Computed values

When Ba3NiO4 (space group R-3c, rhombohedral) is calculated with DFT-PBE, the cell volume per atom is 18.8 Å^3/atom. When NdMnNiGe2 (space group Cccm) is calculated with DFT-r2SCAN, the cell volume per atom is 17.7 Å^3/atom.